DFT results

We ran DFT-PBEsol on a film with its surfaces parallel to the (110) planes of SnSe (roughly 11 Å in thickness, outermost Se sites occupied by Te) and found that its ⟨d_NN⟩ is 2.920 Å, its thickness between the outermost atoms is 8.858 Å and its d_NN between a substituted site and the rest of the film is 3.003 Å.
When YInB2N4(0 1 0) (No. 8) (4.3 Å thick) is calculated with DFT-PBE, the ⟨d_NN⟩ is 1.623 Å, the film thickness (nucleus to nucleus) is 3.625 Å and the minimum distance between any two atoms is 1.302 Å.
We ran DFT-PBEsol on α-quartz SiO2(0001) (No. 154) (9.1 Å thick) and found that its ⟨d_NN⟩ is 1.592 Å, its film thickness (nucleus to nucleus) is 8.154 Å and its minimum distance between any two atoms is 1.520 Å.
We ran DFT-PBE on LaNiSi(1 0 0) (No. 109) (4.2 Å thick) and found that its ⟨d_NN⟩ is 2.478 Å, its film thickness (nucleus to nucleus) is 2.987 Å and its minimum distance between any two atoms is 2.266 Å.
When CoFe(1 0 0) (No. 12) (12.7 Å thick) is calculated with DFT-PBE, the ⟨d_NN⟩ is 2.419 Å, the film thickness (nucleus to nucleus) is 11.31 Å and the minimum distance between any two atoms is 2.377 Å.
When a film with its surfaces parallel to the (001) planes of Co (roughly 14 Å in thickness, outermost Co sites occupied by Fe) is calculated with DFT-PBEsol, the ⟨d_NN⟩ is 2.436 Å, the thickness between the outermost atoms is 12.18 Å and the d_NN between a substituted site and the rest of the film is 2.485 Å.
We ran DFT-PBE on ε-Ag3Sn(1 0 0) (No. 59) (12.2 Å thick) and found that its ⟨d_NN⟩ is 2.989 Å, its film thickness (nucleus to nucleus) is 9.986 Å and its minimum distance between any two atoms is 2.969 Å.
We ran DFT-PBE on InGaN2(1 1 0) (No. 122) (6.8 Å thick) and found that its ⟨d_NN⟩ is 1.966 Å, its film thickness (nucleus to nucleus) is 5.435 Å and its minimum distance between any two atoms is 1.870 Å.
When BaTa2O6(1 0 0) (No. 55) (6.1 Å thick) is calculated with DFT-PBEsol, the ⟨d_NN⟩ is 1.988 Å, the film thickness (nucleus to nucleus) is 5.326 Å and the minimum distance between any two atoms is 1.831 Å.
We ran DFT-PBEsol on AlGaP2(0 0 1) (No. 59) (21.6 Å thick) and found that its ⟨d_NN⟩ is 2.491 Å, its film thickness (nucleus to nucleus) is 19.86 Å and its minimum distance between any two atoms is 2.453 Å.
We ran rVV10 on a sheet of Ge2SSe (P21/m) (4 layers) and found that its ⟨d_NN⟩ is 2.515 Å, its thickness between the outermost atoms is 18.93 Å and its mean interlayer distance is 5.450 Å.
We ran DFT-PBE on the (11-20) surface of CdZn4Se5 (R3m) (4.1 Å film) and found that its ⟨d_NN⟩ is 2.421 Å, its film thickness (nucleus to nucleus) is 2.816 Å and its minimum distance between any two atoms is 2.395 Å.